Cd₃Mg₂Se₅ (space group I4̄m2), substitutional P on the Se site / r2SCAN+rVV10, against HSE06's band edges / defect acceptor level above the valence band edge 0.87 eV / ionization energy of the deepest defect level, measured from the nearer band edge 0.87 eV
GaN, substitutional Be on the Ga site / a hydrogen-like model (on r2SCAN's band mass) (remark: a hydrogen-like estimate) / defect acceptor level above the valence band edge 0.14 eV / ionization energy of the deepest defect level, measured from the nearer band edge 0.14 eV
BeP₂ (space group C2/c), substitutional C on the P site / a hydrogen-like model (on r2SCAN's band mass) (remark: a hydrogen-like estimate) / defect acceptor level above the valence band edge 0.07 eV / ionization energy of the deepest defect level, measured from the nearer band edge 0.07 eV
Mo₃WSe₈ (space group P6̄m2), substitutional Ti on the W site / r2SCAN+rVV10, against HSE06's band edges / defect acceptor level above the valence band edge 0.31 eV / ionization energy of the deepest defect level, measured from the nearer band edge 0.59 eV
SnZrO₄ (space group Cmmm), substitutional Y on the Zr site / r2SCAN, against HSE06's band edges / defect acceptor level above the valence band edge 0.67 eV / ionization energy of the deepest defect level, measured from the nearer band edge 0.67 eV
Al₁₇O₂₁N₃ (space group P1), substitutional Hg on the Al site / r2SCAN, against HSE06's band edges / defect acceptor level above the valence band edge 1.63 eV / ionization energy of the deepest defect level, measured from the nearer band edge 1.63 eV / defect-related photoluminescence (PL) peak energy 3.00 eV / classical capture barrier 1.81 eV
BeCd₃O₄ (space group Pmn2₁), substitutional Na on the Cd site / r2SCAN, against HSE06's band edges / defect acceptor level above the valence band edge 0.59 eV / ionization energy of the deepest defect level, measured from the nearer band edge 0.59 eV
Cu2GeO3 (space group Cc), Ir on Ge's site / r2SCAN, against HSE06's band edges / defect acceptor level above the valence band edge 1.00 eV / ionization energy of the deepest defect level, measured from the nearer band edge 0.55 eV
SrY2O4 (space group Pnma), Rb on Sr's site / r2SCAN, against HSE06's band edges / defect acceptor level above the valence band edge 0.72 eV / ionization energy of the deepest defect level, measured from the nearer band edge 0.72 eV
Sn₂BeMgAs₄ (space group I4̄), substitutional vanadium on the Sn site / r2SCAN+rVV10, against HSE06's band edges / defect acceptor level above the valence band edge 0.60 eV / ionization energy of the deepest defect level, measured from the nearer band edge 0.60 eV
AlZnPSe (space group R3m), substitutional C on the P site / a hydrogen-like model (on r2SCAN's band mass) (remark: a hydrogen-like estimate) / defect acceptor level above the valence band edge 0.09 eV / ionization energy of the deepest defect level, measured from the nearer band edge 0.09 eV
MgHfN2 (space group I41/amd), Ga on Hf's site / a hydrogen-like model (on r2SCAN's band mass) (remark: a hydrogen-like estimate) / defect acceptor level above the valence band edge 0.00 eV / ionization energy of the deepest defect level, measured from the nearer band edge 0.00 eV
CuAu-ordered AlInAs₂, substitutional Hg on the Al site / r2SCAN+rVV10, against HSE06's band edges / defect acceptor level above the valence band edge 0.10 eV / ionization energy of the deepest defect level, measured from the nearer band edge 0.10 eV
TaLi₅O₅ (space group C2/m), substitutional Sn on the Ta site / r2SCAN, against HSE06's band edges / defect acceptor level above the valence band edge 1.37 eV / ionization energy of the deepest defect level, measured from the nearer band edge 1.37 eV / defect-related photoluminescence (PL) peak energy 2.59 eV / classical capture barrier 1.19 eV
Ga₂SiS (space group I4̄2d), substitutional B on the Si site / a hydrogen-like model (on r2SCAN's band mass) (remark: a hydrogen-like estimate) / defect acceptor level above the valence band edge 0.04 eV / ionization energy of the deepest defect level, measured from the nearer band edge 0.04 eV
GeAs₄Te₇ (space group P3̄m1), substitutional Ag on the As site / a hydrogen-like model (on r2SCAN+rVV10's band mass) (remark: a hydrogen-like estimate) / defect acceptor level above the valence band edge 0.00 eV / ionization energy of the deepest defect level, measured from the nearer band edge 0.00 eV
Al₈SbAs₇ (space group F4̄3m), substitutional Cd on the Al site / r2SCAN, against HSE06's band edges / defect acceptor level above the valence band edge 0.58 eV / ionization energy of the deepest defect level, measured from the nearer band edge 0.58 eV
InAg₂BSe₄ (space group I4̄), O interstitial defect / r2SCAN, against HSE06's band edges / defect acceptor level above the valence band edge 1.29 eV / ionization energy of the deepest defect level, measured from the nearer band edge 0.22 eV
Ga3AlP4 (space group P-43m), Cd on Al's site / r2SCAN, against HSE06's band edges / defect acceptor level above the valence band edge 0.20 eV / ionization energy of the deepest defect level, measured from the nearer band edge 0.20 eV
Sb₂Te₃ (space group C2/m), S interstitial defect / r2SCAN+rVV10, against HSE06's band edges / defect acceptor level above the valence band edge 0.29 eV / ionization energy of the deepest defect level, measured from the nearer band edge 0.23 eV
ZnCd₄S₅ (space group R3m), substitutional Na on the Cd site / r2SCAN, against HSE06's band edges / defect acceptor level above the valence band edge 0.37 eV / ionization energy of the deepest defect level, measured from the nearer band edge 0.37 eV / defect-related photoluminescence (PL) peak energy 1.59 eV / classical capture barrier 2.64 eV
wurtzite InAs (space group P63mc), Ni on In's site / r2SCAN, against HSE06's band edges / defect acceptor level above the valence band edge 0.33 eV / ionization energy of the deepest defect level, measured from the nearer band edge 0.06 eV
SnMg₂GeP₄ (space group I4̄), substitutional Ti on the Ge site / r2SCAN, against HSE06's band edges / defect acceptor level above the valence band edge 1.72 eV / ionization energy of the deepest defect level, measured from the nearer band edge 0.55 eV / defect-related photoluminescence (PL) peak energy 1.61 eV / classical capture barrier 5.59 eV
Al₂Cu₂Se₃S (space group C2), N interstitial defect / r2SCAN, against HSE06's band edges / defect acceptor level above the valence band edge 1.45 eV / ionization energy of the deepest defect level, measured from the nearer band edge 1.01 eV